DFT results

Br/Si(100)-(2×1) (two Br per dimer, one on each atom), one impact of a neutral 25 eV Ar atom, normally incident, offset 0.1 Å from the centre of the widest interatomic gap at the top, straight-line path 1.90 Å from one Si 1.2 Å below the top and 0.15 Å from a second Si 2.5 Å below the top, Ts = 0 K, depth positive into the host from its highest atom, negative above by r2SCAN molecular dynamics (remark: the slab is thin for this impact; one trajectory, not a mean) => depth of the incident particle at 37.5 fs -1.12 Å, depth of the incident particle at 43.6 fs -0.48 Å, depth of the incident particle at 62.7 fs 1.15 Å, depth of the incident particle at 75.9 fs 1.46 Å, depth of the incident particle at 241.4 fs 2.56 Å, depth of the incident particle at 400 fs 4.02 Å